Computed values

CoNiCu3 (space group Cm); PET-OMat-S (machine-learned potential); B0: 161 GPa
InB2 (space group P6/mmm); WC; B0: 118 GPa
CaAl2P2 (space group P63/mmc); MACE-MPA-0 (machine-learned potential); B0: 70 GPa
TaNb4Mo5 (space group P4/mmm); PET-OMat-S (machine-learned potential); B0: 213 GPa
ZnCoO2 (space group Pmmm); DFT-PBEsol; B0: 198 GPa
TaTiCoIn (space group P4mm); PET-OMat-S (machine-learned potential); B0: 132 GPa
YCuAl4Ge2 (space group R-3m); MACE-MPA-0 (machine-learned potential); B0: 81 GPa
P (space group P2/m); BEEF-vdW; B0: 24 GPa [measured: P (black, Cmce): bulk modulus 30.4 GPa (298 K, isothermal)]